Computed values

Bi-I / PBE+D4 (remark: doubtful) / electronic density of states near the Fermi level (within about 0.2 eV): 0.064 states/eV per atom
cubic Laves phase NbCr2, neutral point defect V_Nb, 24 atoms per supercell / DFT (r2SCAN) (remark: doubtful: the average over energy may be far from the value at the Fermi level itself, and can even change the other way) / electronic density of states near the Fermi level (within about 0.4 eV): 0.798 states/eV per atom
Al2 As5 Ga2 In1 (space group Cm), (010)-oriented surface, slab thickness = 4.1 Å / HSE06@PBE / EA: 3.36 eV
As1 B4 N2 P1 (space group R3m), (11-20)-oriented surface, slab thickness = 7.4 Å / DFT-LDA / electron work function: 4.89 eV
Cu3Au-type HfIr3, point defect Sc_Hf, sublattice concentration 1/8 / DFT (r2SCAN) / electronic density of states near the Fermi level (within about 0.4 eV): 0.744 states/eV per atom
Al1 As2 Ga2 P1 (space group Imm2), (010)-oriented surface, slab thickness = 4.0 Å / DFT (PBE) / EA: 3.54 eV
mohite (Cu2SnS3), point defect Zn_Cu (site 1 of 2), x_Zn = 8.33% / DFT (r2SCAN) / lattice constant a: 6.652 Å / b-axis length: 11.52 Å / unit-cell edge length c: 6.726 Å / average nearest-neighbor distance at the 4-coordinate dopant site: 2.353 Å / relative change in volume per atom: 1.342 %
Ni1 Se2 (space group Pa-3) / DFT (PBEsol) / electronic density of states near the Fermi level (within about 0.4 eV): 0.590 states/eV per atom
1T-VTe2 (space group P-3m1) / r²SCAN+D3(BJ) / total magnetic moment per atom: 0.43 μ_B/atom
Co1 Si1 V1 (space group F-43m), (110)-oriented surface, slab thickness = 9.6 Å / DFT (PBE) / surface energy γ: 2.68 J/m^2
Ge1 O4 Zr1 (space group Cmmm) / DFT (PBE) / calculated min. direct gap: 1.323 eV
In2 P1 Sb1, (11-20) film, ~9 Å slab cut parallel to {110} of the cubic parent structure, with As occupying the outermost Sb sites / DFT (PBEsol) / valence band maximum below the vacuum level: 5.00 eV